Simulation summary

At the PBEsol level, Co₄Cu₃(112̄0) surface (No. 166) (6.2 Å film) shows a density of states within about 0.2 eV of the Fermi level of 0.874 states/eV per atom, a spin polarisation near the Fermi level of -57.95 % and a largest spin moment on one atom of 1.851 μB.

According to HISS, LiCaAs(001) surface (No. 62) (3.9 Å film) has an ionization potential of 3.16 eV.

According to r2SCAN, a neutral Rh-on-Co antisite (site 1 of 2) in RhCo2Ni3Al6 (Amm2) (24-atom cell) has a mean outward shift of the defect site's first shell of neighbours of 0.046 Å and a largest shift of a host atom of 0.047 Å.

According to r2SCAN, Rb₂FeH₄ (No. 139) has a density of 2.608 g/cm³, a mean distance to the nearest neighbour of 2.008 Å, a lattice constant a of 6.208 Å, a lattice constant c of 7.627 Å and a mean distance from Rb to its 8 nearest neighbours of 2.962 Å.